Formula, Space group, Theory, Result
C6H15AgF6N3P, P-1, hybrid DFT (HSE06), calculated minimum direct energy gap 5.24 eV; calculated band gap with SOC 5.22 eV
C7H13FeNO9, P-1, hybrid DFT (HSE06), calculated minimum direct energy gap 1.91 eV
CuC10N2H6I4Br2, P-1, hybrid DFT (HSE06), calculated minimum direct energy gap 2.54 eV; calculated band gap with SOC 2.45 eV
Cs2KAg3As2, R-3m, hybrid DFT (HSE06), calculated minimum direct energy gap 2.22 eV; calculated band gap with SOC 1.93 eV